When HfTaN2 in P-6m2 (at 6 GPa) is calculated with PW91, the density of states N(E) averaged over approximately EF ± 0.2 eV is 0.315 states/eV per atom and the average vF is 5.003 10⁵ m/s.

We ran LDA on PtSeS in P3m1 ((0001) in-plane biaxial strain of +1.5%) and found that its density of states N(E) averaged over approximately EF ± 0.2 eV is 0.113 states/eV per atom.

We ran LDA on a freestanding sheet of VTe2 (biaxial strain ε∥ = +1%) (remark: doubtful) and found that its density of states N(E) averaged over approximately EF ± 0.2 eV is 0.851 states/eV per atom and its maximum site-projected spin moment is 0.201 μB.

We ran WC on TiCr2Ga6 in C222 and found that its density of states N(E) averaged over approximately EF ± 0.2 eV is 0.911 states/eV per atom, its spin polarization near the Fermi level is -33.25 % and its maximum site-projected spin moment is 2.446 μB.

When CdGePSb in R3m is calculated with PBEsol, the density of states N(E) averaged over approximately EF ± 0.2 eV is 0.537 states/eV per atom and the average vF is 3.933 10⁵ m/s.

When ordered HfS1.5Te0.5 in P3m1 is calculated with optB86b-vdW, the density of states N(E) averaged over approximately EF ± 0.2 eV is 0.208 states/eV per atom.

When SnIn in C2/m is calculated with revPBE, the density of states N(E) averaged over approximately EF ± 0.2 eV is 0.493 states/eV per atom and the average vF is 12.26 10⁵ m/s.

We ran rev-vdW-DF2 on TaSi4C3Ge2 in P3m1 and found that its density of states N(E) averaged over approximately EF ± 0.2 eV is 0.374 states/eV per atom.

We ran LDA on AlAg in P4/nmm (at the lattice parameters of AlCu) and found that its density of states N(E) averaged over approximately EF ± 0.2 eV is 0.194 states/eV per atom and its average vF is 9.915 10⁵ m/s.

When RuCoNiAl3 in P4mm (at the lattice parameters of RuIrNiAl3) is calculated with PBEsol, the density of states N(E) averaged over approximately EF ± 0.2 eV is 0.441 states/eV per atom and the maximum site-projected spin moment is 0.001 μB.

We ran r2SCAN on Sr2InVO6 in P4/mmm (at the lattice parameters of Ba2InVO6) and found that its density of states N(E) averaged over approximately EF ± 0.2 eV is 0.081 states/eV per atom.

When Ti2CSi in Pmm2 (+2.4% biaxial strain in the (001) plane) is calculated with r2SCAN, the density of states N(E) averaged over approximately EF ± 0.2 eV is 0.494 states/eV per atom and the average vF is 2.510 10⁵ m/s.

When TiTaC2 in Pmmn (ε_[100] = +2.4%, uniaxial) is calculated with PBEsol, the density of states N(E) averaged over approximately EF ± 0.2 eV is 0.298 states/eV per atom, the strain energy per atom is 9.599 meV atom⁻¹ and the tension-positive uniaxial stress is 11.94 GPa.

We ran PBEsol on CoNiSi2 in P4/mmm and found that its density of states N(E) averaged over approximately EF ± 0.2 eV is 0.526 states/eV per atom and its average vF is 4.120 10⁵ m/s.

When RhPd in P4/mmm is calculated with LDA, the density of states N(E) averaged over approximately EF ± 0.2 eV is 1.744 states/eV per atom and the average vF is 3.622 10⁵ m/s.

We ran LDA on TaWS4 in P-6m2 (+1% biaxial strain in the (0001) plane) and found that its density of states N(E) averaged over approximately EF ± 0.2 eV is 0.395 states/eV per atom.